Relaxed structures from a DFT study of interstitial N at the C core of the basal 30° Shockley partial in SiC (P63mc)

They can include metastable forms and reference structures, such as a clean host or a free molecule. Learned potentials proposed many of the starting structures, and made any amorphous part.

The defect in the dipole's cell (C448NSi448, charge -2, net moment 1 μB), relaxed in r2SCAN:
897
Lattice="19.1785 -20.1684 -0.681 18.2296 20.1684 0.7312 0 0 12.3107" pbc="T T T"
C 15.398 -0.334 0.033
C 19.062 -2.836 0.142
Si 20.822 -2.2 0.122
Si 11.79 0.253 0.06
C 17.262 -17.957 0.202
Si 20.831 -17.334 0.209
C 20.902 -5.355 0.237
Si 19.108 -4.729 0.22
C 13.744 -2.864 0.234
C 24.436 -2.802 0.181
Si 15.487 -2.221 0.161
Si 26.21 -2.138 0.196
C 15.548 -15.435 0.29
C 20.882 -15.442 0.259
Si 19.11 -14.81 0.267
C 19.138 -12.914 0.294
C 24.498 -12.926 0.322
Si 15.583 -12.286 0.326
Si 20.924 -12.291 0.297
C 15.593 -10.404 0.322
C 20.932 -10.399 0.305
Si 17.368 -9.771 0.301
Si 22.715 -9.765 0.327
C 17.364 -7.88 0.28
C 22.709 -7.863 0.319
Si 15.582 -7.258 0.292
Si 20.92 -7.245 0.282
C 15.566 -5.377 0.258
Si 13.78 -4.75 0.293
Si 24.476 -4.698 0.277
C 13.804 -12.904 0.365
C 10.257 -10.389 0.428
C 26.288 -10.406 0.39
Si 12.037 -9.768 0.374
C 12.035 -7.892 0.351
Si 10.255 -7.272 0.412
Si 26.287 -7.216 0.395
C 10.254 -5.408 0.417
C 26.283 -5.302 0.36
Si 10.238 -2.258 0.421
C 10.221 -0.475 0.363
Si 28.072 -9.774 0.456
C 28.068 -7.859 0.481
Si 8.485 -4.77 0.515
Si 29.895 -4.702 0.547
C 31.672 -5.353 0.602
C 8.481 -2.906 0.58
C 29.939 -2.804 0.607
C 3.217 -2.842 0.684
Si 5.005 -2.217 0.675
Si 31.752 -2.194 0.696
Si 8.662 0.241 0.748
C 5.069 -0.325 0.779
C 31.876 -0.299 0.844
Si 3.324 0.311 0.798
Si 30.14 0.344 0.914
Si 35.414 0.32 0.852
C 3.417 2.203 0.892
C 8.82 2.134 1.028
C 30.2 2.242 1.029
Si 7.044 2.787 0.964
Si 33.735 2.845 0.968
C 7.08 4.69 1.012
Si 5.3 5.336 0.978
Si 7.112 7.853 1.049
Si 28.479 2.973 1.144
Si 10.697 5.283 1.13
Si 32.014 5.376 1.072
C 10.69 7.207 1.131
C 28.489 4.828 1.164
Si 26.709 5.424 1.241
C 26.708 7.299 1.233
Si 12.472 7.844 1.208
Si 28.487 7.91 1.174
C 12.465 9.75 1.219
Si 24.928 10.406 1.232
C 24.93 12.284 1.23
C 25.001 2.253 1.314
Si 12.529 2.776 1.332
C 12.502 4.683 1.253
C 23.184 4.754 1.32
Si 16.076 5.345 1.32
Si 21.405 5.374 1.34
C 16.053 7.244 1.282
C 21.385 7.265 1.31
Si 17.828 7.874 1.304
Si 23.155 7.9 1.286
C 17.819 9.764 1.295
C 23.151 9.778 1.27
Si 14.248 10.385 1.265
Si 19.597 10.4 1.297
C 14.253 12.288 1.287
C 19.603 12.292 1.309
Si 12.473 12.918 1.253
Si 17.828 12.914 1.316
Si 23.162 12.916 1.279
C 23.175 14.795 1.314
Si 16.081 15.436 1.348
Si 25.076 0.353 1.435
C 14.358 2.187 1.406
C 19.714 2.216 1.419
Si 17.921 2.834 1.414
Si 23.226 2.866 1.368
C 17.869 4.725 1.351
C 17.851 14.803 1.351
Si 21.414 15.435 1.351
C 16.127 17.332 1.411
Si 17.918 17.963 1.433
C 18.071 -0.322 1.547
C 23.349 -0.298 1.52
Si 19.813 0.319 1.518
C 17.989 19.858 1.518
C 12.772 -0.363 1.624
Si 14.497 0.286 1.565
C 19.925 -17.96 1.734
Si 18.163 -17.33 1.749
C 16.404 -2.848 1.703
C 21.737 -2.824 1.686
Si 18.154 -2.21 1.665
Si 23.504 -2.182 1.684
C 18.211 -15.44 1.8
Si 16.443 -14.805 1.828
Si 21.789 -14.816 1.808
C 21.815 -12.916 1.835
Si 18.25 -12.29 1.837
C 18.26 -10.403 1.84
Si 20.039 -9.769 1.84
C 14.702 -7.888 1.841
C 20.033 -7.873 1.823
Si 18.249 -7.252 1.812
C 18.231 -5.366 1.77
C 23.586 -5.336 1.818
Si 16.443 -4.738 1.778
Si 21.786 -4.719 1.77
C 27.208 -2.723 1.817
Si 12.849 -2.242 1.78
C 16.469 -12.914 1.856
Si 12.923 -12.272 1.914
Si 23.606 -12.298 1.859
C 12.928 -10.398 1.905
C 23.61 -10.398 1.874
Si 14.704 -9.772 1.865
Si 25.395 -9.765 1.919
C 25.39 -7.851 1.923
Si 12.921 -7.269 1.878
Si 23.6 -7.233 1.862
C 12.915 -5.399 1.855
Si 11.136 -4.777 1.943
Si 27.192 -4.657 1.905
C 11.116 -2.913 1.944
Si 9.367 -9.765 1.976
C 9.366 -7.893 1.962
Si 7.593 -7.267 2.03
Si 28.966 -7.229 2.038
C 7.598 -5.399 2.061
C 28.976 -5.321 2.055
Si 5.842 -4.744 2.123
Si 29.051 -2.161 2.147
Si 32.581 -4.725 2.166
C 5.864 -2.858 2.193
C 32.628 -2.827 2.234
Si 2.352 -2.207 2.237
Si 7.653 -2.243 2.157
Si 34.428 -2.203 2.276
C 7.726 -0.355 2.288
C 2.421 -0.313 2.322
Si 0.668 0.317 2.335
Si 5.992 0.29 2.331
Si 27.635 0.551 2.349
C 34.512 -0.307 2.377
Si 32.757 0.328 2.41
C 29.272 -0.295 2.458
C 6.107 2.183 2.472
C 32.84 2.219 2.502
Si 4.338 2.821 2.451
C 4.386 4.716 2.502
Si 9.783 2.711 2.627
Si 31.089 2.862 2.57
C 9.792 4.641 2.639
C 31.122 4.75 2.617
Si 8.002 5.299 2.573
C 8.007 7.218 2.595
C 27.62 2.369 2.707
Si 29.368 5.421 2.696
C 29.376 7.296 2.704
Si 9.793 7.839 2.661
C 9.787 9.75 2.685
Si 11.569 10.386 2.749
Si 25.852 2.92 2.824
C 25.828 4.792 2.798
Si 13.393 5.319 2.796
Si 24.054 5.4 2.844
C 13.376 7.227 2.762
C 18.723 7.255 2.849
C 24.044 7.284 2.822
Si 15.153 7.86 2.81
Si 20.494 7.885 2.847
Si 25.818 7.909 2.779
C 15.144 9.756 2.809
C 20.487 9.771 2.834
C 25.816 9.781 2.762
Si 16.925 10.392 2.832
Si 22.264 10.407 2.815
C 11.57 12.297 2.777
C 16.931 12.289 2.849
C 22.269 12.294 2.82
Si 15.153 12.912 2.837
Si 20.498 12.918 2.848
C 11.623 2.134 2.864
C 22.363 2.23 2.926
Si 15.245 2.819 2.934
Si 20.581 2.847 2.945
C 15.195 4.713 2.86
C 20.53 4.737 2.889
Si 18.746 5.359 2.884
C 15.176 14.805 2.87
C 20.517 14.803 2.884
Si 18.751 15.436 2.9
C 26.057 -0.248 2.99
Si 22.451 0.335 3.039
C 17.053 2.207 2.964
C 18.793 17.33 2.96
C 15.454 -0.334 3.099
C 20.71 -0.312 3.079
Si 11.843 0.235 3.148
Si 17.176 0.309 3.069
C 19.061 -2.836 3.221
Si 15.508 -2.221 3.234
Si 20.819 -2.2 3.202
C 17.263 -17.957 3.278
Si 20.832 -17.335 3.287
C 20.882 -15.442 3.337
Si 19.111 -14.81 3.344
C 15.574 -5.381 3.334
C 20.902 -5.355 3.315
Si 19.108 -4.729 3.298
C 13.774 -2.874 3.304
C 24.452 -2.789 3.258
Si 26.237 -2.119 3.28
C 15.549 -15.435 3.367
C 13.805 -12.905 3.442
C 19.138 -12.914 3.372
C 24.498 -12.927 3.4
Si 15.584 -12.288 3.402
Si 20.924 -12.291 3.374
C 15.594 -10.407 3.399
C 20.932 -10.399 3.382
Si 17.37 -9.772 3.379
Si 22.714 -9.766 3.405
C 12.036 -7.895 3.429
C 17.367 -7.882 3.357
C 22.708 -7.864 3.396
Si 15.586 -7.261 3.37
Si 20.92 -7.245 3.36
C 26.285 -5.302 3.436
Si 13.79 -4.756 3.372
Si 24.482 -4.692 3.354
C 10.257 -10.39 3.506
C 26.288 -10.407 3.468
Si 12.037 -9.77 3.451
Si 28.072 -9.775 3.534
Si 10.256 -7.276 3.491
Si 26.287 -7.215 3.472
C 10.256 -5.415 3.499
Si 10.268 -2.362 3.549
C 28.068 -7.859 3.558
Si 8.485 -4.78 3.599
Si 29.894 -4.703 3.63
C 31.672 -5.354 3.68
C 8.485 -2.912 3.67
C 29.935 -2.806 3.697
C 3.218 -2.842 3.761
Si 5.006 -2.216 3.753
Si 31.746 -2.189 3.781
C 10.285 -0.533 3.905
C 5.079 -0.323 3.857
C 31.856 -0.295 3.94
Si 8.615 0.238 3.873
Si 3.33 0.311 3.874
Si 35.417 0.32 3.925
Si 30.1 0.352 4.009
C 3.419 2.203 3.97
Si 7.042 2.787 4.046
Si 33.735 2.846 4.044
C 8.822 2.123 4.106
C 30.202 2.24 4.113
C 7.082 4.688 4.091
Si 5.301 5.335 4.056
Si 32.016 5.376 4.149
Si 7.112 7.853 4.127
Si 28.473 2.929 4.231
C 28.485 4.803 4.246
Si 10.696 5.279 4.209
C 10.69 7.204 4.21
C 12.503 4.678 4.326
Si 26.711 5.418 4.319
C 26.709 7.296 4.311
Si 12.472 7.844 4.286
Si 28.486 7.911 4.251
C 12.464 9.749 4.297
C 23.151 9.778 4.347
Si 14.248 10.384 4.342
Si 24.929 10.407 4.31
C 24.931 12.286 4.309
Si 12.472 12.918 4.331
C 25.001 2.262 4.389
Si 12.535 2.773 4.404
Si 23.226 2.867 4.444
C 17.869 4.726 4.431
C 23.184 4.755 4.398
Si 16.076 5.345 4.399
Si 21.405 5.374 4.417
C 16.054 7.244 4.36
C 21.385 7.266 4.387
Si 17.828 7.874 4.382
Si 23.154 7.9 4.363
C 17.819 9.764 4.373
Si 19.597 10.4 4.375
C 14.253 12.288 4.365
C 19.603 12.292 4.385
Si 17.828 12.914 4.393
Si 23.163 12.916 4.356
C 17.851 14.803 4.427
C 23.176 14.796 4.392
Si 16.081 15.436 4.425
Si 21.415 15.435 4.429
Si 25.115 0.37 4.496
C 14.371 2.193 4.476
C 19.715 2.216 4.499
Si 17.923 2.834 4.494
C 16.128 17.332 4.487
Si 17.919 17.963 4.508
C 18.072 -0.321 4.636
C 23.368 -0.289 4.582
Si 14.562 0.294 4.614
Si 19.812 0.32 4.603
C 17.993 19.858 4.588
Si 18.155 -2.21 4.747
C 12.887 -0.355 4.65
C 19.922 -17.959 4.811
Si 18.161 -17.33 4.826
C 18.233 -5.367 4.849
Si 21.787 -4.717 4.847
C 16.406 -2.848 4.786
C 21.74 -2.821 4.762
Si 12.876 -2.255 4.843
Si 23.508 -2.175 4.757
C 18.21 -15.44 4.878
Si 16.442 -14.805 4.906
Si 21.788 -14.814 4.886
C 16.468 -12.914 4.934
C 21.815 -12.915 4.913
Si 18.25 -12.29 4.915
Si 23.606 -12.297 4.936
C 18.26 -10.403 4.918
Si 14.707 -9.775 4.943
Si 20.039 -9.769 4.917
C 14.709 -7.896 4.919
C 20.034 -7.874 4.901
Si 18.25 -7.253 4.89
Si 23.6 -7.233 4.938
C 12.933 -5.42 4.933
C 23.587 -5.336 4.892
Si 16.445 -4.739 4.856
C 27.199 -2.733 4.898
Si 12.923 -12.272 4.991
C 12.93 -10.399 4.983
C 23.61 -10.398 4.951
Si 25.395 -9.764 4.996
C 9.364 -7.896 5.04
C 25.39 -7.85 5.001
Si 12.929 -7.279 4.955
Si 11.158 -4.794 5.029
Si 27.19 -4.661 4.984
C 11.179 -2.973 5.028
Si 9.366 -9.767 5.054
Si 7.593 -7.264 5.111
Si 28.966 -7.23 5.116
C 7.598 -5.395 5.144
C 28.974 -5.324 5.133
Si 5.841 -4.743 5.203
Si 32.583 -4.726 5.242
Si 7.644 -2.241 5.249
Si 29.022 -2.15 5.226
C 5.856 -2.857 5.272
C 32.634 -2.83 5.309
Si 2.347 -2.207 5.312
Si 34.431 -2.203 5.352
C 10.392 -0.586 5.407
C 7.704 -0.352 5.415
C 2.412 -0.312 5.392
Si 0.661 0.318 5.409
Si 5.973 0.294 5.432
C 29.161 -0.264 5.519
C 34.521 -0.307 5.45
Si 32.77 0.33 5.478
Si 4.334 2.824 5.531
C 6.102 2.186 5.554
C 32.844 2.22 5.579
Si 31.094 2.864 5.644
C 4.385 4.718 5.58
Si 9.784 2.697 5.713
C 9.792 4.634 5.719
C 31.124 4.751 5.694
Si 8.003 5.297 5.653
C 8.007 7.216 5.673
Si 9.793 7.839 5.738
C 27.592 2.373 5.78
Si 29.37 5.423 5.765
C 13.375 7.226 5.839
C 29.376 7.297 5.779
C 9.787 9.751 5.762
C 25.816 9.779 5.84
Si 11.569 10.386 5.827
C 11.634 2.146 5.942
Si 25.838 2.93 5.899
C 15.194 4.712 5.94
C 25.822 4.799 5.878
Si 13.392 5.317 5.874
Si 24.051 5.403 5.922
C 18.723 7.255 5.927
C 24.042 7.285 5.9
Si 15.153 7.86 5.888
Si 20.494 7.885 5.924
Si 25.817 7.908 5.856
C 15.144 9.756 5.887
C 20.487 9.771 5.911
Si 16.925 10.391 5.91
Si 22.264 10.407 5.892
C 11.57 12.296 5.854
C 16.931 12.289 5.927
C 22.268 12.293 5.897
Si 15.153 12.911 5.914
Si 20.497 12.917 5.926
C 15.178 14.804 5.947
C 25.951 -0.285 6.046
C 17.049 2.206 6.043
C 22.366 2.23 6.004
Si 15.242 2.818 6.012
Si 20.582 2.847 6.024
C 20.531 4.736 5.968
Si 18.746 5.359 5.963
C 20.515 14.803 5.96
Si 18.75 15.436 5.977
C 18.79 17.33 6.037
Si 11.866 0.244 6.111
Si 22.463 0.336 6.11
Si 27.591 0.555 6.144
C 15.437 -0.335 6.192
C 20.718 -0.311 6.159
Si 17.166 0.308 6.159
C 19.062 -2.835 6.302
C 24.436 -2.801 6.337
Si 15.505 -2.222 6.317
Si 20.822 -2.2 6.28
C 17.262 -17.957 6.356
Si 20.826 -17.331 6.364
C 15.547 -15.435 6.445
C 20.879 -15.439 6.415
Si 19.109 -14.808 6.422
C 19.137 -12.913 6.45
C 17.368 -7.882 6.435
Si 15.587 -7.261 6.447
Si 20.921 -7.245 6.438
C 15.577 -5.381 6.413
C 20.903 -5.355 6.393
Si 13.793 -4.758 6.447
Si 19.109 -4.729 6.376
Si 24.476 -4.698 6.432
C 13.771 -2.873 6.391
Si 26.21 -2.138 6.351
C 13.804 -12.904 6.521
C 24.498 -12.926 6.478
Si 15.583 -12.288 6.481
Si 20.923 -12.29 6.452
C 15.594 -10.407 6.478
C 20.932 -10.398 6.46
C 26.288 -10.406 6.545
Si 12.037 -9.771 6.529
Si 17.37 -9.772 6.457
Si 22.715 -9.765 6.483
C 12.036 -7.897 6.506
C 22.709 -7.863 6.474
C 26.283 -5.302 6.515
C 10.257 -10.391 6.584
Si 28.071 -9.774 6.611
C 28.068 -7.859 6.636
Si 10.253 -7.278 6.567
Si 26.286 -7.215 6.55
C 10.252 -5.424 6.568
Si 10.212 -2.071 6.624
Si 8.5 -4.747 6.671
Si 29.896 -4.702 6.703
C 8.483 -2.878 6.747
C 31.673 -5.353 6.757
C 3.208 -2.844 6.838
C 29.939 -2.804 6.762
Si 4.991 -2.215 6.831
Si 31.752 -2.194 6.851
C 5.035 -0.321 6.932
Si 3.303 0.314 6.948
C 31.877 -0.299 6.999
Si 35.414 0.32 7.004
C 3.41 2.207 7.047
Si 8.606 0.229 7.058
Si 30.14 0.343 7.069
Si 7.035 2.785 7.127
Si 33.735 2.845 7.123
Si 5.299 5.337 7.135
C 8.822 2.12 7.196
C 30.2 2.242 7.184
C 7.081 4.688 7.17
Si 32.014 5.376 7.227
Si 7.112 7.853 7.205
Si 28.479 2.973 7.299
C 28.489 4.828 7.32
Si 10.695 5.282 7.285
C 10.689 7.206 7.286
Si 28.487 7.909 7.329
C 12.501 4.683 7.405
Si 26.709 5.423 7.396
C 16.053 7.244 7.438
C 26.708 7.298 7.389
Si 12.472 7.844 7.363
Si 23.154 7.9 7.441
C 12.465 9.749 7.374
C 23.15 9.778 7.425
Si 14.248 10.385 7.42
Si 24.928 10.406 7.387
C 14.253 12.288 7.442
C 24.929 12.284 7.385
Si 12.473 12.918 7.408
Si 23.161 12.915 7.433
C 25.002 2.253 7.47
Si 12.53 2.779 7.484
Si 23.226 2.866 7.525
C 17.868 4.725 7.509
C 23.184 4.754 7.476
Si 16.075 5.344 7.478
Si 21.405 5.374 7.496
C 21.385 7.265 7.465
Si 17.827 7.874 7.46
C 17.818 9.764 7.451
Si 19.597 10.4 7.452
C 19.603 12.292 7.463
Si 17.828 12.914 7.471
C 17.85 14.803 7.505
C 23.172 14.794 7.468
Si 16.08 15.436 7.503
Si 21.411 15.434 7.506
Si 25.077 0.353 7.591
C 14.355 2.185 7.553
C 19.713 2.216 7.577
Si 17.919 2.833 7.573
C 16.126 17.332 7.565
Si 17.918 17.963 7.586
N 9.999 -0.57 7.729
C 12.754 -0.37 7.726
C 18.066 -0.322 7.717
C 23.349 -0.298 7.678
Si 14.489 0.282 7.689
Si 19.81 0.319 7.682
C 17.99 19.859 7.666
C 21.737 -2.824 7.843
Si 18.153 -2.21 7.827
Si 23.504 -2.182 7.84
C 19.919 -17.957 7.889
Si 18.16 -17.328 7.904
C 18.232 -5.366 7.928
Si 16.443 -4.738 7.936
Si 21.785 -4.719 7.926
C 16.403 -2.847 7.869
Si 12.843 -2.26 7.916
C 18.209 -15.438 7.956
Si 16.442 -14.804 7.984
Si 21.784 -14.81 7.964
C 16.468 -12.913 8.012
C 21.813 -12.912 7.99
Si 18.249 -12.289 7.993
Si 23.605 -12.297 8.014
C 18.26 -10.402 7.996
C 23.61 -10.398 8.029
Si 14.705 -9.773 8.02
Si 20.039 -9.768 7.995
C 14.704 -7.891 7.996
C 20.034 -7.873 7.979
Si 12.924 -7.271 8.03
Si 18.249 -7.252 7.968
Si 23.6 -7.233 8.018
C 12.921 -5.406 8.007
C 23.586 -5.336 7.973
C 27.209 -2.723 7.972
Si 12.923 -12.272 8.07
C 12.929 -10.398 8.061
Si 9.365 -9.765 8.132
Si 25.395 -9.764 8.074
C 9.363 -7.894 8.118
C 25.39 -7.85 8.079
Si 11.142 -4.781 8.072
Si 27.193 -4.657 8.061
C 11.132 -2.944 8.069
Si 7.592 -7.262 8.182
Si 28.966 -7.229 8.193
C 7.595 -5.393 8.208
C 28.976 -5.321 8.21
Si 5.835 -4.744 8.277
Si 32.581 -4.725 8.321
Si 7.61 -2.225 8.313
Si 29.052 -2.161 8.302
C 5.838 -2.862 8.35
C 32.629 -2.827 8.389
Si 2.343 -2.207 8.392
Si 34.428 -2.203 8.431
C 2.403 -0.311 8.474
C 7.565 -0.338 8.499
C 34.513 -0.307 8.531
Si 0.656 0.319 8.488
Si 5.896 0.307 8.51
Si 27.636 0.551 8.504
C 29.273 -0.295 8.614
Si 32.758 0.329 8.565
C 6.082 2.196 8.632
Si 4.323 2.833 8.608
C 32.84 2.219 8.657
Si 31.089 2.862 8.725
C 4.379 4.725 8.658
Si 8.002 5.3 8.73
Si 9.786 2.716 8.792
C 9.792 4.644 8.796
C 31.122 4.75 8.772
C 8.007 7.218 8.75
Si 9.793 7.84 8.816
C 9.787 9.751 8.84
C 27.621 2.369 8.862
Si 29.368 5.421 8.851
C 13.375 7.227 8.917
C 29.376 7.296 8.86
Si 25.818 7.909 8.934
C 25.816 9.78 8.917
Si 11.569 10.386 8.904
C 11.57 12.297 8.932
C 11.628 2.147 9.017
Si 25.853 2.92 8.98
C 15.191 4.709 9.016
C 20.53 4.736 9.045
C 25.828 4.792 8.954
Si 13.391 5.319 8.952
Si 18.745 5.359 9.041
Si 24.055 5.4 8.999
C 18.722 7.255 9.005
C 24.044 7.284 8.977
Si 15.153 7.86 8.966
Si 20.494 7.885 9.002
C 15.144 9.756 8.965
C 20.487 9.771 8.989
Si 16.925 10.392 8.988
Si 22.264 10.407 8.97
C 16.931 12.289 9.004
C 22.268 12.293 8.975
Si 15.153 12.912 8.992
Si 20.497 12.917 9.003
C 15.176 14.805 9.025
C 20.514 14.802 9.039
C 26.058 -0.248 9.145
C 17.041 2.204 9.12
C 22.362 2.23 9.082
Si 15.234 2.812 9.09
Si 20.58 2.847 9.102
Si 18.749 15.436 9.055
C 18.787 17.329 9.115
C 10.165 -0.534 9.223
C 20.708 -0.312 9.238
Si 11.828 0.249 9.248
Si 17.142 0.307 9.231
Si 22.451 0.335 9.196
C 15.396 -0.334 9.265
C 17.262 -17.957 9.434
Si 20.824 -17.33 9.443
C 19.06 -2.836 9.381
C 24.453 -2.789 9.413
Si 15.489 -2.222 9.394
Si 20.819 -2.2 9.359
Si 26.238 -2.119 9.435
C 15.548 -15.434 9.522
C 20.878 -15.438 9.493
Si 19.108 -14.807 9.5
C 19.137 -12.912 9.528
Si 20.923 -12.29 9.53
C 20.932 -10.398 9.539
Si 17.369 -9.771 9.534
C 17.365 -7.88 9.513
Si 15.583 -7.258 9.525
Si 20.92 -7.245 9.516
C 15.568 -5.377 9.491
C 20.901 -5.355 9.472
Si 13.781 -4.751 9.524
Si 19.108 -4.729 9.455
Si 24.482 -4.692 9.509
C 13.748 -2.865 9.468
C 13.804 -12.904 9.598
C 24.498 -12.926 9.556
Si 15.583 -12.286 9.559
C 15.593 -10.405 9.556
C 26.288 -10.406 9.623
Si 12.036 -9.768 9.606
Si 22.714 -9.765 9.561
C 12.035 -7.892 9.583
C 22.708 -7.864 9.552
Si 10.254 -7.271 9.642
Si 26.287 -7.215 9.627
C 10.252 -5.408 9.642
C 26.285 -5.302 9.591
Si 10.251 -2.351 9.632
C 10.257 -10.388 9.662
Si 28.072 -9.774 9.689
C 28.068 -7.859 9.713
Si 8.478 -4.774 9.743
C 31.672 -5.353 9.836
Si 29.894 -4.703 9.785
C 8.473 -2.908 9.807
C 3.204 -2.845 9.918
C 29.935 -2.806 9.853
Si 4.985 -2.215 9.909
Si 31.747 -2.189 9.936
C 5.01 -0.322 10.024
Si 8.61 0.226 10.001
Si 3.289 0.315 10.037
C 31.857 -0.295 10.095
Si 35.416 0.321 10.082
C 3.405 2.209 10.126
Si 30.101 0.352 10.165
Si 7.039 2.783 10.201
Si 33.735 2.846 10.2
C 7.082 4.687 10.247
Si 5.3 5.336 10.211
C 8.827 2.117 10.266
C 30.203 2.24 10.268
Si 32.015 5.376 10.305
Si 7.112 7.854 10.283
Si 28.474 2.93 10.386
C 28.485 4.803 10.401
Si 10.696 5.286 10.364
C 10.69 7.209 10.364
Si 12.472 7.845 10.441
Si 28.487 7.912 10.407
C 25.001 2.262 10.544
C 12.5 4.684 10.482
Si 26.712 5.418 10.475
C 16.053 7.243 10.515
C 21.385 7.266 10.542
C 26.709 7.296 10.466
Si 17.827 7.873 10.537
Si 23.155 7.901 10.518
C 12.465 9.75 10.452
C 17.818 9.764 10.528
C 23.151 9.779 10.503
Si 14.248 10.385 10.498
Si 19.597 10.399 10.53
Si 24.928 10.408 10.464
C 14.253 12.288 10.52
C 19.603 12.292 10.541
C 24.93 12.286 10.461
Si 12.472 12.918 10.486
Si 17.828 12.914 10.549
Si 23.161 12.915 10.511
C 23.172 14.793 10.546
C 14.351 2.188 10.635
Si 12.525 2.78 10.566
Si 17.916 2.832 10.65
Si 23.227 2.867 10.599
C 17.867 4.724 10.586
C 23.184 4.755 10.553
Si 16.074 5.342 10.554
Si 21.405 5.374 10.572
C 17.85 14.803 10.583
Si 16.081 15.436 10.581
Si 21.41 15.434 10.584
C 16.127 17.332 10.643
C 23.37 -0.289 10.737
Si 25.116 0.37 10.651
C 19.71 2.215 10.654
Si 17.918 17.963 10.665
C 17.991 19.859 10.747
C 12.736 -0.355 10.84
C 18.053 -0.322 10.789
Si 14.472 0.288 10.785
Si 19.802 0.318 10.757
C 16.394 -2.845 10.943
C 21.741 -2.822 10.917
Si 18.147 -2.211 10.903
Si 23.509 -2.175 10.912
C 19.92 -17.958 10.969
Si 18.16 -17.329 10.983
C 18.209 -15.439 11.034
Si 21.787 -14.814 11.041
Si 18.247 -7.252 11.045
C 18.228 -5.366 11.005
C 23.587 -5.337 11.048
Si 16.439 -4.737 11.013
Si 21.788 -4.718 11.002
Si 12.838 -2.239 11.002
Si 16.442 -14.805 11.062
C 16.468 -12.913 11.09
C 21.815 -12.914 11.068
Si 12.923 -12.271 11.147
Si 18.249 -12.289 11.071
Si 23.606 -12.297 11.092
C 12.928 -10.397 11.138
C 18.259 -10.402 11.074
C 23.61 -10.398 11.107
Si 14.704 -9.771 11.098
Si 20.038 -9.768 11.073
C 14.702 -7.888 11.074
C 20.032 -7.873 11.057
Si 12.921 -7.268 11.109
Si 23.6 -7.233 11.094
C 12.914 -5.399 11.086
Si 27.19 -4.661 11.139
C 27.2 -2.733 11.053
Si 9.367 -9.764 11.209
Si 25.395 -9.764 11.152
C 9.366 -7.89 11.195
C 25.39 -7.85 11.156
Si 11.135 -4.78 11.167
C 11.117 -2.92 11.17
Si 7.592 -7.266 11.262
Si 28.966 -7.23 11.271
C 7.595 -5.398 11.292
C 28.974 -5.325 11.289
Si 5.837 -4.745 11.354
Si 32.583 -4.727 11.398
C 5.853 -2.86 11.421
Si 7.637 -2.241 11.387
Si 29.022 -2.15 11.381
C 32.634 -2.83 11.465
Si 2.345 -2.207 11.472
Si 34.431 -2.203 11.508
C 7.672 -0.359 11.514
C 2.403 -0.312 11.563
C 34.521 -0.307 11.608
Si 0.656 0.318 11.572
Si 5.956 0.291 11.554
Si 32.77 0.33 11.634
C 29.161 -0.264 11.674
C 6.098 2.184 11.705
C 32.844 2.22 11.735
Si 4.332 2.824 11.683
C 4.384 4.719 11.734
Si 31.094 2.864 11.799
C 31.124 4.751 11.849
Si 8.003 5.3 11.807
C 8.007 7.219 11.827
C 27.592 2.373 11.935
Si 9.788 2.709 11.867
C 9.792 4.644 11.871
Si 29.37 5.424 11.92
C 29.376 7.298 11.934
Si 9.793 7.841 11.894
C 9.787 9.752 11.918
C 25.822 4.799 12.033
Si 13.39 5.318 12.03
C 13.375 7.227 11.995
Si 15.153 7.86 12.043
Si 25.818 7.91 12.011
C 15.144 9.756 12.042
C 25.817 9.781 11.994
Si 11.57 10.386 11.982
Si 22.264 10.406 12.048
C 11.57 12.297 12.01
C 11.631 2.156 12.101
Si 25.838 2.93 12.054
C 15.191 4.71 12.094
C 20.531 4.736 12.122
Si 18.746 5.359 12.117
Si 24.051 5.403 12.077
C 18.723 7.255 12.082
C 24.043 7.286 12.055
Si 20.494 7.885 12.08
C 20.487 9.771 12.067
Si 16.925 10.391 12.066
C 16.931 12.289 12.082
C 22.268 12.293 12.053
Si 15.153 12.912 12.07
Si 20.497 12.917 12.082
C 15.178 14.804 12.103
C 20.515 14.802 12.118
Si 18.75 15.436 12.133
C 25.951 -0.285 12.201
C 17.042 2.205 12.198
C 22.366 2.23 12.158
Si 15.235 2.814 12.169
Si 20.582 2.847 12.178
C 18.788 17.33 12.195
C 20.717 -0.312 12.308
Si 17.143 0.307 12.308
Si 22.462 0.335 12.262
Si 27.591 0.555 12.299
